Simulation summary

GaN (10-10) surface, bare before adsorption, with 2.0 × 10¹⁴ H atoms/cm² adsorbed (periodic surface cell, 0.99 nm² in area) was studied in HSE06//r2SCAN+rVV10, where its E_v of the slab's upper half relative to E_vac equals -6.28 eV and its LUMO energy of the top half of the slab with respect to the vacuum level equals -3.38 eV.

initially bare Si(111)-(2×2) adatom–rest-atom surface after adsorption of 7.8 HCl per nm² (periodic surface cell, 1.53 nm² in area) was studied in r2SCAN+rVV10 (remark: a rebuilt layer, which a real surface needn't reach; this method missed its lab check on level shifts), where its E_v of the slab's upper half relative to E_vac equals -5.84 eV and its LUMO energy of the top half of the slab with respect to the vacuum level equals -4.48 eV.

Within HSE06//r2SCAN+rVV10, Ge(111) capped by a monolayer of H, one on each topmost Ge (periodic surface cell, 1.25 nm² in area) is found to have an E_v of the slab's upper half relative to E_vac of -4.70 eV and a LUMO energy of the top half of the slab with respect to the vacuum level of -3.52 eV.

4H-SiC(000-1):H (one H per top C atom) following adsorption of 2.0 HF per square nanometre (periodic surface cell, 0.98 nm² in area) was studied in r2SCAN+rVV10 (remark: a rebuilt layer, which a real surface needn't reach; on the hexagonally stacked one of this polytype's two terraces; this method missed its lab check on level shifts), where its E_v of the slab's upper half relative to E_vac equals -5.11 eV and its LUMO energy of the top half of the slab with respect to the vacuum level equals -2.18 eV.